Compound  Case  Functional  Remark  ¹⁷O quadrupole coupling constant (C_Q) [MHz]
non-crystalline InGaZnO4  O atom (bonded to 1 In, 2 Ga and 1 Zn at 1.90 to 2.32 Å), pristine structure from quench run 4  LAK on r²SCAN geometries  such values missed their lab check; a learned potential made the glass  2.89